Simulation summary

At the the study of adsorption in HSE06+D4 (starting from r2SCAN's structures) level, cubic lanthanum aluminate (211) shows a HSE06-D4 E<sub>ad</sub> of F of 0.229 eV.

At the the study of adsorption in HSE06+D4 (starting from r2SCAN's structures) level, the (001) surface of Ba2InGaO5 (Imma) shows a HSE06-D4 E<sub>ad</sub> of F of -0.037 eV.

According to the study of adsorption in HSE06+D4 (starting from r2SCAN's structures), the (110) face of gallium monoxide (GaO) (Imm2, No. 44) has a HSE06-D4 E<sub>ad</sub> of F of 0.533 eV.

According to the study of adsorption in HSE06+D4 (starting from r2SCAN's structures), the (101) surface of Ba3AlO5 (I4/mcm) has a HSE06-D4 E<sub>ad</sub> of F of -0.131 eV.

According to the study of adsorption in HSE06+D4 (starting from r2SCAN's structures), the (01-12) surface of BaMgO2 (P3121) has a HSE06-D4 E<sub>ad</sub> of F of -1.173 eV.

According to the study of adsorption in HSE06+D4 (starting from r2SCAN's structures), CdMgO<sub>2</sub> (10-14) (R-3m, No. 166) has a HSE06-D4 E<sub>ad</sub> of F of 1.722 eV.